compound & symmetry & system & method & remark & result \\
\hline
wurtzite AlN & P63mc & Hf on Al's site next to O on N's site, charge +1, spin 1/2, about C1 symmetry, nucleus: Al with 4 N at 1.88 to 1.90 Å, 5.32 Å from the atom with the most spin & r²SCAN on HSE06 geometries & the isotropic part lacks core polarization & isotropic ²⁷Al hyperfine coupling a 27.3 MHz; axial ²⁷Al hyperfine coupling b (A∥ = a + 2b) 1.76 MHz \\
Na+Y co-substituted ZnO in the zinc blende structure (cation site fractions: Na 4.17%, Y 4.17%) & - & stress-free, one quasi-random Zn44Na2Y2O48 cell & r²SCAN+rVV10 & - & volume per cation site 24.04 Å³ \\
decomposition of surface-bound HCHO to surface-bound CH$_2$ and O on Mo(110) with 1.7 coadsorbed C$_6$H$_6$ per nm² & - & 1.75 nm² cell & harmonic transition-state theory on RPBE//rev-vdW-DF2 & any barrier to entering the layer is left out & log10 of the reaction probability per collision from the gas (300 °C, if the layer doesn't block it) 0.0 \\
an As vacancy near the interface of Al2O3 on As-terminated In0.5Ga0.5As(001) & - & 6.8 Å into the In0.5Ga0.5As from interface 1, the upper As-terminated (001) face of In0.5Ga0.5As against Al2O3, at a site bonded to 2 Ga + 2 In & DFT (r2SCAN) & one site in one model; one charge is only metastable; includes a wider rearrangement of the stack; the same calculation in HSE06 missed its lab check & transition level above valence band of In0.5Ga0.5As (-1/-2) 0.79 eV \\
c-Si & - & complex of Se on a lattice site and S on a lattice site (Se$_{\mathrm{Si}}$–S$_{\mathrm{Si}}$), in its lowest form at each charge & hybrid DFT (HSE06) & - & relaxation volume (charge 0) 3.0 Å³; slope of the formation energy with tensile biaxial strain in the (001) plane (charge 0) -23 meV/%; slope of the formation energy with tensile strain under uniaxial stress along [110] (charge 0, minimum over orientations) -32 meV/%; slope of the formation energy with tensile strain under uniaxial stress along [110] (charge 0, maximum over orientations) 10 meV/% \\
reaction Ti(CH3CH(CH3)O)4* → Ti(CH3CH(CH3)O)3(CH3C(CH3)O)* + H* on Si-terminated C54-TiSi2(111) precovered with 3.3 N(CH3)2 per nm² & - & 1.82 nm² cell & optB88-vdW//rev-vdW-DF2 & the same calculation in rev-vdW-DF2 missed its lab check on clean surfaces' barriers; it binds differently on the clean surface & energy of the transition state less that on the clean surface, both relative to the gas 1.49 eV \\
interstitial O at the interfaces of SiO$_2$ on both polar surfaces of Al$_{0.25}$Ga$_{0.75}$N & - & 0.3 Å into the amorphous SiO2 from interface 2, the N face, (000-1), of Al0.25Ga0.75N against SiO2, bonded to 1 Ga + 1 O + 1 Si at charge +2, bonded to 1 Ga + 1 Si at charge -2 & TASK & one site in one model; a metastable level in HSE06; not converged with the cell's size; an unsure charge correction; its depth differs with its charge; the same calculation in HSE06 missed its lab check & transition level above valence band of Al0.25Ga0.75N (-1/-2) 0.19 eV \\
rearranged form of bare monoclinic ZrO2(001), after replacing 0.9 O per nm² by 2 Cl each & - & reaction O(surface) + 2 HCl(g) → 2 Cl(surface) + H2O(g), 1.07 nm² cell & RPBE//r²SCAN+rVV10 & not checked against measurements & mean reaction energy (from zero up to this coverage) -2.03 eV \\